single O vacancy near where noncrystalline Al2O3 meets the (11-20) face of ZnO, 0.5 Å into the ZnO from interface 1, total charge +2, reaction: H in the O vacancy + H on a nearby anion → the vacancy + H2 / DFT-r2SCAN (remark: one path at one site in one model; not checked against measurements) / reverse activation energy 0.11 eV
Al3 Ni2 [P-3m1, no. 164], gallium diffusion by exchange with a vacancy, at a Ni lattice site with a paired Ni vacancy, rich limits bounded by the pure elements or by spontaneously forming vacancies, no competing compounds included / DFT-r2SCAN (remark: this method missed its lab check; the whole cell distorts, so it may depend on the cell's size; an upper bound; diffusion in real samples may be far faster) / Ea for diffusion, equilibrium cv, Ni-rich 4.87 eV / Ea for diffusion, equilibrium cv, Al-rich 3.28 eV
Y3Al5O12 garnet, silver in an interstitial position (Ag_{i}) / r2SCAN with HSE06 band edges (remark: a lower state may be missing; the guest may have taken a host atom's site; less sure for a partly filled d or f shell; the host's gap may be too narrow) / transition level (-1/+1) above Ev 5.50 eV / transition level (-1/+1) below Ec 0.75 eV
α-Ga2O3 (R-3c) containing 2.6×10²¹ cm⁻³ substitutional Si on Ga sites (6.25% site fraction), neutral dopants on a regular lattice, r2SCAN cell of the dopant-free crystal, SOC off / HSE06 on r2SCAN geometries (remark: not checked against measurements) / doping-induced valence band edge shift (aligned at the host cores) -0.024 eV / unfolded weight at the valence band edge Ev 92 % / VBM weight on Si 0.1 % / ΔE_CBM (doped minus undoped, host cores aligned) -0.364 eV / CBM spectral weight 99 % / CBM weight on Si 2.1 %
reaction Ru(EtCp)(dmpd)* → Ru(dmpd)* + (EtCp)* on Ru(10-15) precovered with 5.9 O per nm², 1.69 nm² cell, dmpd: 2,4-dimethylpentadienyl / harmonic transition-state theory on rev-vdW-DF2 (remark: this method missed its lab check on clean surfaces' barriers; the layer rearranges into a higher form than its reference, and a lower one may exist; the barrier may be far too high, as the path may not begin at the reactant's lowest pose; the search may have missed a lower arrangement of the layer; may be too fast, as any rise to the separated fragments isn't counted) / log10(kf/s⁻¹) at 200 °C -11.5 / log10(kf/s⁻¹) at 300 °C -7.1 / log10(kf/s⁻¹) at 400 °C -3.9
Al vacancy close to the SiO2/Al0.25Ga0.75N interface for the two polar orientations of Al0.25Ga0.75N, 1.4 Å into the Al0.25Ga0.75N from interface 2 (N-face (000-1) Al0.25Ga0.75N against SiO2), site bonded to 4 N / TASK (remark: one site in one model; one charge is only metastable; the defect moves or rebonds away from this site; includes a wider rearrangement of the stack; not converged with the cell's size; the same calculation in HSE06 missed its lab check) / ε(+3/+2) − E_VBM, Al0.25Ga0.75N -0.03 eV
cleavage of the Si–O bond by aqueous F⁻ in the SiF3-OSiH3 cluster model of SiO2, +1 explicit H₂O, etchant 1 mol/L, alternative associative pathway (not the lowest-barrier one found) / r2SCAN-D4/SMD//B3LYP-D4 (remark: this method missed its lab check; rough, as a constrained structure stands in for a saddle; with so few waters the barrier may be far off) / overall free-energy barrier ΔG‡ (25 °C, largest climb from the reactants or any earlier minimum) 77.5 kJ mol⁻¹
non-crystalline Si3N4 with areal densities of 4.3 fluorine atoms/nm² and 4.3 NH groups/nm², etch step (*N)2(*NH)SiF + CHF3(g) → (*N)2SiF2 + *NH(CHF2) (CHF3 breaking the Si-N back bond (to *NH)), attack on the 1.69 Å bond of the Si with pre-reaction bonds to F (1.59 Å) and N (1.69, 1.80, 1.84 Å), in a cell of 1.16 nm² / HSE06-D3(BJ)//r2SCAN+rVV10 (remark: not checked against measurements; one patch of a glass that a learned potential made; one site of one small amorphous model; the surface is metastable, as it has a lower form) / adsorption energy of the pre-reaction complex (negative if exothermic) -0.30 eV
one additional N atom incorporated in an amorphous Ti35Si22N43 matrix, in one cell, at the most stable site, with nearby atoms Si 1.69, Ti 1.98, Ti 2.04, Ti 2.11 Å away / DFT-r2SCAN (remark: a learned potential made the glass) / N Bader charge -1.87 e / estimated partial volume per N atom 7.4 Å3 / change in the cell's magnetic moment on adding N -0.70 μB / max. displacement u_max of the host atoms (reached by Ti) 0.41 Å
amorphous indium gallium oxide with an atomic In:Ga ratio of 1:5, Ga atom (bonded to 4 O; 3.70 Å from the defect) at an O vacancy holding two H (charge 0; as two H on metals; the missing O was bonded to 1 In and 2 Ga; nearest metals Ga at 1.6 Å, Ga at 2.1 Å, In at 2.4 Å, Ga at 3.2 Å and Ga at 3.6 Å) / DFT-r2SCAN (remark: not checked against measurements; a learned potential made the glass; with the core hole its sign may differ) / Ga 1s XPS binding energy shift (initial-state approximation) referenced to the mean of all Ga sites in the defect-free film -0.25 eV / ΔEB(Ga 1s, initial state) with respect to the same site in the defect-free cell 0.04 eV
HNMe2 adsorbed on GaAs(110), with one OH on each top Ga and one H on each top As, coverage 0.74 per nm², reacted: C2H8N (with H from the surface, unbound) / RPBE-D3//r2SCAN+rVV10 (remark: not checked against measurements; the surface is metastable, as it has a lower form; other products may be lower) / reactive chemisorption energy, gas-phase reference (negative = exothermic) -1.57 eV
C1 Ti1 [Fm-3m, no. 225], Fe impurity, Δμi ≤ 0 and vacancy E_f ≥ 0 as the only bounds on the rich limits, no limits from other compounds / DFT-r2SCAN (remark: this method missed its lab check; this route is in doubt) / equilibrium activation energy Q for diffusion via Ti vacancies in the Ti-rich limit, measured from its lowest-energy site 10.63 eV / activation energy for C-vacancy-mediated diffusion at equilibrium under Ti-rich conditions, referenced to the most stable site 3.82 eV / activation energy for Ti-vacancy-mediated diffusion at equilibrium under C-rich conditions, referenced to the most stable site 9.84 eV / equilibrium activation energy Q for diffusion via C vacancies in the C-rich limit, measured from its lowest-energy site 6.22 eV
N on O's site near the interface of amorphous Al2O3 on amorphous InGaZnO4, 0.4 Å into the amorphous Al2O3 from interface 2, at a site bonded to 2 Al + 2 In / HISS (remark: one site in one model; shallow levels aren't counted; includes a wider rearrangement of the stack; a more oxidized form may be more stable) / q(EF = E_VBM), a-InGaZnO4 5 e / stable charge state at the CBM of amorphous InGaZnO4 -1 e
amorphous gallium zinc oxide with an atomic Ga:Zn ratio of 1:2, H atom (neighbours Zn at 1.58 Å (which has 3 O), Zn at 1.96 Å (4 O); nearest O at 2.61 and 2.62 Å) at interstitial H (charge -1; as H on metal; nearest metals Zn at 1.6 Å, Zn at 2.0 Å, Zn at 2.7 Å, Zn at 2.9 Å and Zn at 3.0 Å) / DFT-r2SCAN (remark: such values missed their lab check, which had only other elements; a learned potential made the glass; usually not the lowest form at this charge; includes a lasting rearrangement of the glass) / ²H C_Q 0.056 MHz / EFG asymmetry parameter η 0.42
amorphous In-Ga-Zn oxide (In:Ga:Zn = 2:3:1), O atom (bonded to 1 In and 3 Ga; 4.00 Å from the defect) at an O vacancy (charge +2; the missing O was bonded to 2 In and 2 Ga; nearest metals Ga at 2.2 Å, In at 2.4 Å, In at 2.5 Å, Ga at 3.0 Å and Ga at 3.3 Å) / DFT-r2SCAN (remark: not checked against measurements; a learned potential made the glass; without the cell's charged background, about 0.2 eV higher per unit of positive charge; with the core hole its sign may differ) / O 1s XPS binding energy shift (initial-state approximation) referenced to the mean of all O sites in the defect-free film 0.29 eV / ΔEB(O 1s, initial state) with respect to the same site in the defect-free cell -0.01 eV
amorphous indium zinc oxide with an atomic In:Zn ratio of 2:1, O atom (bonded to 3 In and 1 Zn; to 3 In without the defect; 2.76 Å from the defect) at interstitial H (charge -1; as a hydroxyl; nearest metals Zn at 2.4 Å, In at 2.5 Å, Zn at 2.8 Å, Zn at 2.8 Å and Zn at 2.9 Å) / DFT-r2SCAN (remark: such values missed their lab check; a learned potential made the glass; it may ionize in a larger cell; metals trap two of the electrons, and in HSE06 such forms are almost never as stable as charge +1; includes a lasting rearrangement of the glass) / C_Q (e²qQ/h) of ¹⁷O 2.85 MHz / EFG asymmetry parameter η 0.65